Relaxed structures from a DFT study of Ge on Ga's site at the Ga core of the 90° Shockley partial in GaAs (F-43m)

They can include metastable forms and reference structures, such as a clean host or a free molecule. Learned potentials proposed many of the starting structures, and made any amorphous part.

The defect in the dipole's cell (As288Ga287Ge, net moment 1 μB), relaxed in r2SCAN:
576
Lattice="19.6274 -19.6999 0.0151 21.968 19.6999 -0.0305 0 0 16.0337" pbc="T T T"
Ga 22.72 -15.993 0.009
As 22.622 -13.536 0.007
Ga 17.999 -12.71 0.01
As 10.98 -10.255 0.017
As 17.969 -10.248 0.008
As 24.878 -10.232 0.002
Ga 20.29 -9.433 0.008
As 20.327 -6.974 0.01
As 27.204 -6.985 0.005
Ga 29.509 -6.196 0.023
Ga 8.594 -6.123 0.014
Ga 15.701 -6.149 0.003
Ga 22.647 -6.149 0.009
As 8.496 -3.664 0.015
As 15.832 -3.687 0.002
As 22.772 -3.69 0.011
As 29.563 -3.742 0.02
Ga 3.809 -2.866 0.011
Ga 18.198 -2.873 0.008
Ga 25.098 -2.861 0.01
As 18.548 -0.428 0.01
Ga 1.106 0.417 0.018
Ga 20.875 0.423 0.001
As 35.444 2.821 -0.007
As 21.151 2.872 0.005
As 14.358 3.004 0.002
Ga 16.672 3.742 0.009
Ga 23.487 3.707 0.006
Ga 37.753 3.707 -0.019
As 30.603 6.105 0.02
As 16.703 6.176 0.008
As 23.587 6.163 0.003
Ga 19.004 6.986 0.002
Ga 25.92 6.974 0.007
Ga 32.939 6.954 -0.006
As 12.132 9.414 -0.009
As 19.021 9.432 0.001
As 25.949 9.436 -0.001
Ga 14.434 10.195 0.016
Ga 21.32 10.262 -0.006
Ga 28.275 10.257 0.007
As 14.412 12.626 0.047
As 21.28 12.717 -0.014
As 28.246 12.723 -0.009
Ga 16.69 13.461 -0.02
Ga 23.583 13.543 -0.015
As 23.474 15.998 -0.026
As 3.449 -0.415 0.077
Ga 7.917 0.407 0.06
Ga 30.593 3.618 0.069
Ga 31.879 -3.025 0.183
Ge 13.869 0.625 0.269
As 32.446 -0.635 0.641
Ga 11.54 0.613 1.359
As 34.721 -0.626 1.724
As 12.228 -3.579 1.85
Ga 12.174 -6.067 1.942
As 10.97 2.952 1.889
Ga 8.697 7.019 1.948
As 16.98 -16.817 2.006
Ga 19.283 -15.984 2.013
As 19.169 -13.53 2.011
As 26.043 -13.501 1.99
Ga 14.471 -12.746 2.013
Ga 21.474 -12.711 2.01
As 14.467 -10.262 2.007
As 21.441 -10.256 2.009
As 28.304 -10.252 1.993
Ga 30.611 -9.497 2.007
Ga 9.816 -9.397 2.027
Ga 16.801 -9.434 2.015
Ga 23.743 -9.425 2.01
As 30.602 -7.072 2.018
As 16.842 -6.963 2.021
As 23.776 -6.974 2.011
As 9.825 -6.902 2.014
Ga 19.181 -6.153 2.016
Ga 26.082 -6.159 2.01
As 5.023 -3.67 2.024
As 19.312 -3.692 2.023
As 26.187 -3.705 2.014
Ga 35.117 -3.041 1.986
Ga 21.654 -2.857 2.013
Ga 28.5 -2.911 2.036
Ga 14.66 -2.824 1.971
As 28.823 -0.457 1.995
As 21.986 -0.41 2.001
Ga 17.519 0.434 2.023
Ga 24.354 0.421 1.968
Ga 39.275 0.429 1.964
As 4.237 2.874 1.998
As 17.73 2.88 2.019
As 24.647 2.871 1.999
Ga 34.151 3.572 1.997
Ga 20.041 3.707 2.012
Ga 27.025 3.66 2.015
Ga 6.487 3.76 1.963
Ga 13.215 3.826 1.998
As 27.093 6.133 2.004
As 34.104 6.075 1.989
As 13.272 6.24 2.001
As 20.133 6.158 2.007
Ga 29.441 6.937 2.037
Ga 15.579 6.986 2.015
Ga 22.444 6.989 2.007
As 15.582 9.418 2.023
As 22.474 9.446 2.001
As 29.463 9.427 2.01
Ga 17.872 10.24 2.006
Ga 24.79 10.272 2.001
As 17.832 12.686 2
As 24.761 12.732 1.993
Ga 20.116 13.523 1.991
Ga 27.079 13.568 1.998
As 20.006 15.976 1.975
Ga 22.284 16.816 1.975
As 21.962 19.273 1.98
Ga 32.9 -6.325 2.089
Ga 7.341 -2.793 2.061
As 15.208 -0.385 2.052
Ga 4.646 0.426 2.063
As 31.716 2.781 2.111
As 32.882 -3.91 2.183
As 7.034 -0.338 2.198
Ga 31.117 0.389 2.393
As 11.772 -0.376 3.643
Ga 11.177 -2.774 3.912
As 38.084 -0.431 3.906
Ga 35.696 0.405 3.863
Ga 9.85 3.807 3.942
As 9.846 6.235 3.94
As 20.438 -16.821 4.015
Ga 22.728 -15.99 4.02
As 15.674 -13.546 4.012
As 22.618 -13.539 4.015
Ga 17.996 -12.718 4.014
Ga 24.908 -12.712 4.01
As 10.981 -10.266 4.023
As 17.971 -10.258 4.014
As 24.868 -10.266 4.012
Ga 27.163 -9.461 4.002
Ga 13.303 -9.393 4.003
Ga 20.29 -9.438 4.013
As 20.33 -6.981 4.015
As 27.166 -7.028 4.014
As 13.321 -6.901 3.982
Ga 29.469 -6.283 4.02
Ga 15.675 -6.105 4.015
Ga 22.646 -6.149 4.014
Ga 8.671 -6.009 4.026
As 29.491 -3.869 4.032
As 36.238 -3.77 4.019
As 22.77 -3.695 4.013
As 15.77 -3.628 4.026
As 8.693 -3.497 4.029
Ga 3.783 -2.877 4.016
Ga 18.16 -2.85 4.019
Ga 25.09 -2.867 4.019
As 3.445 -0.421 4.015
As 25.385 -0.42 4.002
Ga 1.126 0.423 3.991
Ga 20.864 0.421 4.024
Ga 27.721 0.367 4.024
As 28.156 2.817 4.04
As 14.294 2.882 3.974
As 21.161 2.871 4.011
As 35.41 2.85 3.985
As 7.572 2.998 3.99
Ga 16.593 3.695 4.017
Ga 23.499 3.7 4.007
Ga 37.746 3.694 3.973
As 16.686 6.144 4.017
As 23.6 6.163 4.004
Ga 32.939 6.938 4.003
Ga 12.136 7.019 4.008
Ga 18.988 6.965 4.011
Ga 25.932 6.985 4.004
As 12.13 9.444 4.01
As 19.013 9.415 4.006
As 25.971 9.456 4
Ga 14.44 10.196 4.037
Ga 21.312 10.252 4.005
Ga 28.303 10.296 4.007
As 21.273 12.706 3.996
As 28.305 12.783 3.996
Ga 16.687 13.482 4.011
Ga 23.573 13.533 3.993
As 23.456 15.987 3.982
Ga 18.851 16.817 3.972
As 18.505 -0.406 4.074
Ga 14.053 0.422 4.061
Ga 30.571 3.594 4.121
As 30.599 6.087 4.065
As 14.422 12.62 4.069
Ga 31.742 -3.033 4.171
Ga 8.063 0.609 4.286
As 31.333 -0.665 4.583
Ga 10.3 0.606 5.322
As 28.923 -0.534 5.93
As 34.834 -0.479 5.933
Ga 39.25 0.417 5.924
As 10.944 2.922 5.91
As 16.957 -16.826 6.011
Ga 19.267 -15.996 6.017
As 19.159 -13.538 6.021
As 26.044 -13.5 6.026
Ga 14.502 -12.709 6.015
Ga 21.467 -12.719 6.021
As 21.432 -10.262 6.021
As 28.31 -10.255 6.003
As 14.482 -10.238 6.004
Ga 30.61 -9.473 6.029
Ga 9.816 -9.4 6.027
Ga 16.811 -9.421 6.013
Ga 23.734 -9.433 6.014
As 16.847 -6.957 6.008
As 23.761 -6.984 6.02
As 30.604 -7.045 6.037
As 9.825 -6.905 6.026
Ga 19.184 -6.152 6.015
Ga 26.066 -6.177 6.019
Ga 12.17 -6.058 6.006
As 4.999 -3.701 6.011
As 19.31 -3.696 6.012
As 26.152 -3.734 6.028
As 12.224 -3.567 6.005
Ga 21.649 -2.864 6.014
Ga 28.44 -2.912 6.004
Ga 35.084 -2.943 6.011
Ga 7.302 -2.812 6.014
As 21.968 -0.417 6.019
Ga 24.294 0.429 6.008
As 4.233 2.88 6.011
As 17.702 2.865 6.02
As 24.625 2.877 6.018
Ga 13.23 3.724 5.987
Ga 20.022 3.689 6.012
Ga 26.989 3.694 6.017
Ga 34.219 3.674 6.029
Ga 6.494 3.761 6.02
As 20.128 6.147 6.013
As 34.151 6.142 6.006
As 13.259 6.168 5.996
As 27.078 6.158 6.017
Ga 8.707 7.008 5.965
Ga 15.558 6.964 6.022
Ga 22.442 6.975 6.008
Ga 29.423 6.963 6.042
As 15.577 9.401 6.037
As 22.472 9.434 6.006
As 29.457 9.444 6.018
Ga 17.871 10.223 6.01
Ga 24.787 10.256 6.004
As 17.84 12.667 6.004
As 24.752 12.716 5.995
Ga 20.117 13.53 5.997
Ga 27.067 13.544 5.994
As 20.008 15.987 5.982
Ga 22.288 16.826 5.985
As 21.979 19.286 5.962
Ga 32.901 -6.282 6.085
As 32.872 -3.855 6.147
Ga 14.633 -2.783 6.06
As 6.75 -0.401 6.092
Ga 4.469 0.417 6.052
Ga 17.324 0.423 6.078
As 31.899 2.795 6.133
As 14.931 -0.332 6.201
Ga 32.575 0.404 6.359
As 10.199 -0.39 7.628
Ga 10.808 -2.778 7.912
Ga 27.768 0.392 7.901
Ga 35.951 0.39 7.892
Ga 9.867 3.776 7.927
As 20.43 -16.824 8.023
Ga 22.72 -15.993 8.025
As 15.678 -13.532 8.024
As 22.623 -13.536 8.024
Ga 17.997 -12.707 8.026
Ga 24.904 -12.675 8.018
As 10.977 -10.26 8.034
As 17.964 -10.245 8.024
As 24.878 -10.233 8.019
Ga 13.308 -9.422 8.012
Ga 20.285 -9.432 8.024
Ga 27.182 -9.431 8.007
As 20.317 -6.974 8.027
As 27.202 -6.987 8.02
As 13.35 -6.945 7.989
Ga 22.634 -6.151 8.024
Ga 29.505 -6.192 8.036
Ga 8.593 -6.12 8.031
Ga 15.697 -6.14 8.019
As 36.234 -3.796 7.997
As 8.501 -3.662 8.031
As 15.824 -3.682 8.016
As 22.748 -3.696 8.028
As 29.552 -3.742 8.027
Ga 3.81 -2.865 8.027
Ga 18.185 -2.87 8.022
Ga 25.065 -2.861 8.018
As 18.525 -0.426 8.023
As 25.396 -0.419 8.004
As 38.244 -0.438 7.971
Ga 1.11 0.417 8.034
Ga 20.848 0.421 8.01
As 28.155 2.837 8.008
As 35.444 2.823 8.013
As 7.627 2.881 7.998
As 21.145 2.869 8.02
As 14.365 3.001 8.014
Ga 23.48 3.703 8.019
Ga 37.752 3.709 8
Ga 16.647 3.755 8.022
As 30.596 6.084 8.038
As 9.841 6.208 7.962
As 16.715 6.187 8.024
As 23.586 6.16 8.018
Ga 32.93 6.946 8.009
Ga 12.137 6.988 7.996
Ga 19.01 6.993 8.017
Ga 25.916 6.975 8.022
As 12.134 9.415 8.004
As 19.027 9.438 8.017
As 25.948 9.437 8.015
Ga 14.431 10.208 8.04
Ga 21.324 10.265 8.009
Ga 28.274 10.257 8.023
As 21.283 12.719 8.002
As 28.246 12.723 8.007
Ga 16.689 13.465 8.003
Ga 23.585 13.543 8.001
As 23.476 15.999 7.989
Ga 18.853 16.797 7.992
As 3.451 -0.414 8.092
Ga 7.909 0.402 8.07
Ga 30.564 3.587 8.086
As 14.406 12.643 8.076
Ga 31.861 -3.016 8.203
Ga 13.887 0.623 8.294
As 32.406 -0.625 8.675
Ga 11.639 0.612 9.311
As 34.702 -0.615 9.739
As 12.235 -3.57 9.867
As 10.968 2.931 9.91
As 16.984 -16.816 10.022
Ga 19.286 -15.983 10.029
As 19.169 -13.53 10.027
As 26.045 -13.504 10.006
Ga 14.466 -12.749 10.029
Ga 21.474 -12.711 10.026
As 14.463 -10.264 10.023
As 21.438 -10.257 10.025
As 28.306 -10.255 10.007
Ga 30.616 -9.506 10.021
Ga 9.815 -9.395 10.042
Ga 16.795 -9.431 10.033
Ga 23.74 -9.429 10.025
As 30.606 -7.082 10.025
As 16.832 -6.96 10.04
As 23.768 -6.978 10.025
As 9.826 -6.901 10.03
Ga 19.171 -6.153 10.034
Ga 26.074 -6.168 10.021
Ga 12.173 -6.055 9.958
As 5.025 -3.67 10.039
As 19.293 -3.693 10.043
As 26.162 -3.714 10.019
Ga 35.102 -3.029 10.008
Ga 21.632 -2.86 10.031
Ga 28.469 -2.921 10.029
Ga 14.674 -2.81 10
As 28.741 -0.464 9.962
As 21.921 -0.41 10.034
Ga 24.263 0.429 9.995
Ga 39.291 0.432 9.987
As 4.236 2.873 10.014
As 17.721 2.868 10.025
As 24.628 2.873 10.022
Ga 34.147 3.565 10.014
Ga 20.027 3.699 10.027
Ga 27.005 3.674 10.024
Ga 6.487 3.757 9.975
Ga 13.207 3.826 9.983
As 27.084 6.143 10.025
As 34.097 6.069 10.005
As 13.272 6.241 10.02
As 20.133 6.153 10.022
Ga 29.436 6.934 10.049
Ga 8.701 7.016 9.961
Ga 15.577 6.986 10.026
Ga 22.442 6.987 10.022
As 15.584 9.418 10.039
As 22.475 9.445 10.017
As 29.462 9.426 10.026
Ga 17.874 10.24 10.022
Ga 24.79 10.272 10.017
As 17.836 12.685 10.017
As 24.762 12.732 10.009
Ga 20.12 13.522 10.008
Ga 27.079 13.568 10.014
As 20.012 15.974 9.994
Ga 22.289 16.816 9.993
As 21.974 19.273 10.002
Ga 32.891 -6.3 10.121
Ga 7.343 -2.793 10.076
As 15.207 -0.401 10.092
Ga 4.649 0.426 10.079
Ga 17.497 0.414 10.054
As 31.7 2.759 10.137
As 32.853 -3.871 10.228
As 7.034 -0.339 10.214
Ga 31.003 0.381 10.413
As 11.745 -0.364 11.643
Ga 11.18 -2.756 11.925
As 38.087 -0.43 11.919
Ga 27.644 0.396 11.939
Ga 35.701 0.409 11.866
Ga 9.85 3.808 11.933
As 20.44 -16.822 12.032
Ga 22.73 -15.992 12.036
As 15.675 -13.544 12.027
As 22.618 -13.542 12.031
Ga 17.996 -12.718 12.029
Ga 24.907 -12.717 12.024
As 10.979 -10.266 12.039
As 17.969 -10.258 12.029
As 24.864 -10.273 12.026
Ga 27.159 -9.474 12.016
Ga 13.301 -9.393 12.02
Ga 20.289 -9.44 12.029
As 20.326 -6.982 12.03
As 27.157 -7.042 12.025
As 13.319 -6.902 11.998
Ga 29.467 -6.331 12.028
Ga 22.641 -6.153 12.028
Ga 15.673 -6.107 12.045
Ga 8.671 -6.007 12.04
As 29.454 -3.918 12.017
As 36.239 -3.769 12.03
As 22.758 -3.698 12.028
As 8.696 -3.497 12.045
Ga 3.787 -2.877 12.032
Ga 18.154 -2.853 12.047
Ga 25.076 -2.873 12.022
As 3.455 -0.42 12.037
As 25.336 -0.42 12.01
Ga 1.136 0.423 12.013
As 28.145 2.825 12.049
As 14.287 2.876 11.973
As 21.154 2.873 12.031
As 35.416 2.853 11.999
As 7.57 2.999 12.005
Ga 16.586 3.688 12.017
Ga 23.49 3.707 12.025
Ga 37.751 3.697 11.987
As 16.686 6.137 12.027
As 9.844 6.236 11.959
As 23.596 6.168 12.025
Ga 32.937 6.938 12.019
Ga 12.136 7.013 12.023
Ga 18.987 6.962 12.023
Ga 25.928 6.992 12.025
As 12.131 9.439 12.03
As 19.015 9.412 12.021
As 25.969 9.461 12.019
Ga 14.44 10.192 12.049
Ga 21.313 10.25 12.021
Ga 28.302 10.298 12.022
As 21.275 12.704 12.012
As 28.306 12.784 12.012
Ga 16.689 13.482 12.026
Ga 23.575 13.532 12.01
As 23.46 15.986 11.999
Ga 18.853 16.817 11.986
As 15.765 -3.632 12.059
As 18.499 -0.408 12.108
Ga 14.028 0.414 12.061
Ga 20.848 0.424 12.068
Ga 30.569 3.6 12.136
As 30.595 6.091 12.081
As 14.425 12.619 12.082
Ga 31.668 -3.048 12.233
Ga 8.057 0.61 12.302
As 31.149 -0.643 12.743
Ga 10.3 0.61 13.325
As 28.864 -0.62 13.796
As 34.795 -0.481 13.913
Ga 39.252 0.418 13.937
As 10.93 2.925 13.919
As 16.959 -16.825 14.026
Ga 19.27 -15.996 14.034
As 19.159 -13.539 14.037
As 26.042 -13.5 14.043
Ga 14.506 -12.706 14.032
Ga 21.467 -12.721 14.037
As 21.431 -10.265 14.036
As 28.308 -10.256 14.021
As 14.484 -10.237 14.02
Ga 30.61 -9.48 14.048
Ga 9.816 -9.4 14.043
Ga 16.814 -9.425 14.032
Ga 23.733 -9.44 14.029
As 16.853 -6.963 14.029
As 23.757 -6.991 14.034
As 9.824 -6.907 14.042
Ga 19.189 -6.154 14.035
Ga 26.064 -6.197 14.033
Ga 12.169 -6.066 14.022
As 26.131 -3.752 14.036
As 4.999 -3.701 14.029
As 19.318 -3.698 14.033
As 12.212 -3.575 14.021
Ga 28.434 -3.024 14.009
Ga 21.658 -2.864 14.037
Ga 35.081 -2.945 14.015
Ga 7.303 -2.815 14.027
As 21.988 -0.417 14.047
Ga 24.312 0.436 14.037
As 4.233 2.879 14.03
As 17.704 2.874 14.029
As 24.624 2.882 14.036
Ga 13.214 3.711 13.972
Ga 20.029 3.695 14.031
Ga 26.984 3.694 14.029
Ga 34.233 3.682 14.043
Ga 6.494 3.761 14.034
As 34.154 6.148 14.021
As 13.26 6.157 14.018
As 20.126 6.151 14.03
As 27.079 6.158 14.034
Ga 8.704 7.009 13.979
Ga 15.559 6.954 14.03
Ga 22.44 6.979 14.028
As 15.578 9.391 14.048
As 22.471 9.436 14.025
As 29.456 9.448 14.034
Ga 17.871 10.218 14.024
Ga 24.787 10.258 14.023
As 17.842 12.663 14.017
As 24.752 12.717 14.014
Ga 20.119 13.527 14.013
Ga 27.068 13.544 14.01
As 20.011 15.985 13.995
Ga 22.29 16.826 14
As 21.98 19.286 13.978
As 30.604 -7.053 14.056
Ga 32.901 -6.295 14.094
Ga 14.614 -2.807 14.095
As 6.759 -0.402 14.117
Ga 4.476 0.417 14.077
Ga 17.349 0.438 14.111
As 31.908 2.815 14.148
Ga 29.423 6.969 14.058
As 32.871 -3.864 14.159
As 14.933 -0.332 14.224
Ga 32.558 0.426 14.417
As 10.217 -0.395 15.642
Ga 10.806 -2.793 15.931
Ga 35.929 0.382 15.887
Ga 9.861 3.785 15.931
As 20.43 -16.824 16.041
As 15.679 -13.533 16.04
Ga 24.902 -12.674 16.035
Ga 13.313 -9.423 16.029
Ga 27.182 -9.43 16.025
As 13.353 -6.948 16.005
As 36.237 -3.798 16
As 25.513 -0.42 15.977
As 38.23 -0.438 15.974
Ga 27.915 0.407 15.959
As 7.627 2.884 16.017
As 28.19 2.853 16.008
As 9.837 6.213 15.98
Ga 12.134 6.987 16.012
Ga 18.854 16.798 16.001
